Computed values

When a silver interstitial in Zn₂SnO₄ (zinc orthostannate) (P4₁22) (with the pure elements as reservoirs) is calculated with r2SCAN with HSE06 band edges (remark: a lower state may be missing; not checked against measurements), the formation energy with Fermi level in mid gap is 2.46 eV and the most stable charge with Fermi level in mid gap is 1 e. We ran r2SCAN+rVV10 with HSE06 band edges on a bromine dopant on an antimony site in Al₂SbAs (P-4m2) (an ordered alloy, with the pure elements as reservoirs) (remark: not checked against measurements) and found that its formation energy with Fermi level in mid gap is 0.57 eV and its most stable charge with Fermi level in mid gap is 2 e.